Q: What does transition-state theory on optB88-vdW//r2SCAN+rVV10 give for the reaction O-H* + Mo(cht)(CO)3 → O-Mo(CO)3(cht·H)* (Mo(cht)(CO)3 = tricarbonyl(cycloheptatriene)molybdenum) at a full inhibitor layer of acetic acid (bound by AcOH + OH* → C2H3O2* + H2O; 3.4 per nm²) on amorphous SiO2 with 4.1 OH per nm² (1.45 nm² cell, gas at 10 Pa) (remark: not checked against measurements; one patch of a glass that a learned potential made; the product can fall back, so it assumes a further step that takes 1 s; the slab has a lower form; with estimated vibrations)?
A: The log10 of the net rate per site in s⁻¹, ignoring competing reactions (150 °C) is -22.1, the log10 of the net rate per site in s⁻¹, ignoring competing reactions (250 °C) is -20.6 and the log10 of the net rate per site in s⁻¹, ignoring competing reactions (350 °C) is -19.5.